Crystal, Symmetry, Method, Result
Hg5O4Br2, Ibam, DFT-r2SCAN, electron density of states mass 0.24 m_e; effective density of conduction states at 300 K 2.9e+18 per cm³; distance to the next conduction band 2.27 eV; hole mass 1.7 m_e; hole density of states mass 5.1 m_e; effective density of valence states at 300 K 2.9e+20 per cm³
Rb3K2CuSb2, R-3m, r²SCAN+rVV10, electron density of states mass 0.22 m_e; effective density of conduction states at 300 K 2.6e+18 per cm³; distance to the next conduction band 1.14 eV; hole mass 2.2 m_e; hole density of states mass 4.4 m_e; effective density of valence states at 300 K 2.3e+20 per cm³
ordered CuI0.5Br0.5, I-42d, r²SCAN+rVV10, electron density of states mass 0.19 m_e; effective density of conduction states at 300 K 2.1e+18 per cm³; distance to the next conduction band 1.65 eV; hole mass 1.1 m_e; hole density of states mass 2.6 m_e; effective density of valence states at 300 K 1e+20 per cm³
Ca2SnSe4, Pbam, r²SCAN+rVV10, electron density of states mass 0.30 m_e; effective density of conduction states at 300 K 4e+18 per cm³; distance to the next conduction band 1.71 eV; hole mass 1.0 m_e; hole density of states mass 3.6 m_e; effective density of valence states at 300 K 1.7e+20 per cm³
CaNiGe2O6, P21/c, r²SCAN+U, electron density of states mass 0.39 m_e; effective density of conduction states at 300 K 6.1e+18 per cm³; distance to the next conduction band of its spin 0.89 eV; hole mass 7.3 m_e; hole density of states mass 7.8 m_e; effective density of valence states at 300 K 5.4e+20 per cm³
Cu3O2(BO3), P2_1/c, DFT-r2SCAN, electron density of states mass 7.9 m_e; effective density of conduction states at 300 K 5.6e+20 per cm³; distance to the next conduction band of its spin 0.19 eV; hole mass 2.8 m_e; hole density of states mass 3.5 m_e; effective density of valence states at 300 K 1.6e+20 per cm³
C10H17N5O5, P2_1, r²SCAN+rVV10, electron density of states mass 6.0 m_e; effective density of conduction states at 300 K 3.7e+20 per cm³; distance to the next conduction band 0.01 eV; hole mass 3.5 m_e; hole density of states mass 9.0 m_e; effective density of valence states at 300 K 6.7e+20 per cm³
Ba2EuB6O12, R-3, DFT-r2SCAN, electron density of states mass 0.36 m_e; effective density of conduction states at 300 K 5.5e+18 per cm³; distance to the next conduction band of its spin 1.41 eV; distance to the conduction bottom of the other spin 0.09 eV; hole density of states mass 32 m_e; effective density of valence states at 300 K 4.5e+21 per cm³
La2S3 (lanthanum(III) sulfide), Pnma, r²SCAN+rVV10, electron density of states mass 0.49 m_e; effective density of conduction states at 300 K 8.7e+18 per cm³; distance to the next conduction band 0.43 eV; hole mass 1.1 m_e; hole density of states mass 2.1 m_e; effective density of valence states at 300 K 7.6e+19 per cm³
Tl2USnTe4, P2/m, r²SCAN+rVV10, electron density of states mass 6.4 m_e; effective density of conduction states at 300 K 4.1e+20 per cm³; distance to the next conduction band of its spin 0.19 eV; hole mass 0.34 m_e; hole density of states mass 0.50 m_e; effective density of valence states at 300 K 9e+18 per cm³
In2GaCl3, P-1, r²SCAN+rVV10, electron density of states mass 0.69 m_e; effective density of conduction states at 300 K 1.4e+19 per cm³; distance to the next conduction band 0.03 eV; hole mass 0.40 m_e; hole density of states mass 0.78 m_e; effective density of valence states at 300 K 1.7e+19 per cm³
BaCa2As2, P-3m1, r²SCAN+rVV10, electron density of states mass 1.4 m_e; effective density of conduction states at 300 K 4e+19 per cm³; distance to the next conduction band 1.30 eV; hole mass 1.7 m_e; hole density of states mass 2.9 m_e; effective density of valence states at 300 K 1.2e+20 per cm³